cubic Y2O3, O-site vacancy paired with F incorporated on the O sublattice, charge 0, spin 1/2, about C1 symmetry, nucleus: Y with 6 O at 2.24 to 2.36 Å, 3.76 Å from the atom with the most spin by PBEsol on HSE06 geometries (remark: hardly checked against measurements for such a metal; the orbital term is left out, and may be large; the isotropic part lacks core polarization) → A_iso(⁸⁹Y) -10.6 MHz, ⁸⁹Y uniaxial hyperfine constant (A∥ − a_iso)/2 -1.91 MHz